When the aqueous species RuF4(OH)(H2O)⁻ (spin-1 octahedral complex) is calculated with B3LYP-D4/C-PCM with no outer waters, the shortest bond distance d(Ru–F) is 1.909 Å, the longest bonded Ru–F distance is 1.960 Å, the r(Ru-OH) is 1.909 Å and the r(Ru–O$_{water}$) is 2.142 Å.
We ran B3LYP-D4/C-PCM with no outer waters on the aqueous species RuF4(OH)2²⁻ (spin-1 octahedral complex) and found that its shortest bond distance d(Ru–F) is 1.930 Å, its longest bonded Ru–F distance is 2.016 Å and its r(Ru-OH) is 1.950 Å.